{"formula": "perovskite SrHfO3", "case": "(110) film at 0% biaxial strain, space group P-1, pseudocubic axes a ≤ b", "xc": "r2SCAN+rVV10", "remark": "this method missed its lab check; r2SCAN+rVV10 missed a lab check of how strain shifts anatase's soft mode", "fractional soft-mode contribution to ε_ion along b": 0.15, "fraction of the c-axis ionic permittivity due to the soft mode": 0.15}